Calculations on an O_i[0] center in ordered CdS0.4Se0.6 in C2 (relative to the pure elements, supercell of 40 atoms) with r2SCAN+D3(BJ)-ATM yield a formation energy of 0.13 eV.